Within r²SCAN ΔSCF on r²SCAN+rVV10 geometries, a Si atom (bonded to 2 H and 2 N, and to O of the surface) of intact adsorbed SiH2(NMe2)2 on clean α-Al2O3(0001) slab (coverage = 0.73/nm2) (remark: not checked against measurements; partly dissociated, with a bond stretched by over 18%; a bond of the surface opens) is found to have a core-level Si 2p3/2 binding-energy shift (relative to Si bonded to 2 H and 2 N in gaseous SiH2(NMe2)2) of 0.23 eV, an initial-state part of the Si 2p3/2 shift (relative to Si bonded to 2 H and 2 N in gaseous SiH2(NMe2)2) of 1.29 eV and a final-state (screening) part of the Si 2p3/2 shift (relative to Si bonded to 2 H and 2 N in gaseous SiH2(NMe2)2) of -1.06 eV. Within PBEsol ΔSCF on r²SCAN+rVV10 geometries, a Si atom (in C6H18N3Si; bonded to 3 N, and to N of the surface) of the adsorbed product of the step N-H* + SiH(NMe2)3 → N-Si(NMe2)3* + H2 on β-Si3N4(0001) with 6.0 NH2 and 6.0 NH per nm² (coverage 0.67 per nm²) (remark: not checked against measurements; the product may have lower forms) is found to have a core-level Si 2p3/2 binding-energy shift (relative to Si bonded to H and 3 N in gaseous SiH(NMe2)3) of -0.97 eV.